Calculated properties

When a (100)-oriented surface of BCT-ZnO (d_slab = 5.6 Å) is calculated with HSE06@PBE, the calculated band gap is 3.15 eV. As measured, bulk ZnO (phase not stated) has a band gap of 3.35 eV (bulk, listed as optical band gap).
We ran PBE on a (11-20)-oriented surface of CuPt-ordered AlGaAs₂ (d_slab = 12.2 Å) and found that its electron affinity is 4.12 eV.